DFT results

Crystal & Case & Functional & Remark & Nuclear quadrupole coupling constant C_Q of ¹⁷O [MHz] \\
\hline
amorphous InGaZnO4 generated with a cooling rate of 270 K/ps & O atom (bonded to 2 In and 1 Zn; 2.90 Å from the defect) (the higher in coupling of 2 such) at an O vacancy (charge 0; the missing O was bonded to 1 In, 2 Ga and 1 Zn; nearest metals In at 1.2 Å, Ga at 1.7 Å, Ga at 2.3 Å, Zn at 2.6 Å and In at 3.6 Å) & HSE06 on r2SCAN geometries & such values missed their lab check; a learned potential made the glass & 6.42 \\